First-principles data

MS2 run on WSSe [P-3m1], As substituting for S, 1 in 8 (remark: doubtful: it includes the strain energy of another functional's geometry) finished: substitution energy E_sub = 1.99 eV
DFT (PBEsol) run on orthorhombic GeO6PbSiSr [Pmmm, #47] finished: avg. distance from Si to its 6 NNs = 1.843 angstrom